First-principles data

cubic TiSiO4 (titanium orthosilicate) [F-43m] / rigid-ion Morse (force field) / volume per atom: 20 Å³/atom
MgZnO2 [P4/mmm], +1.2% biaxial strain in the (001) plane / AM05 / volume per atom: 10 Å³/atom
L12 scandium trialuminide [Pm-3m] / PET-OMat-S (machine-learned potential) / volume per atom: 17 Å³/atom
zincblende Sn0.5Ge0.5, +1.5% isotropic strain within the (001) plane / GGA-PBEsol / volume per atom: 29 Å³/atom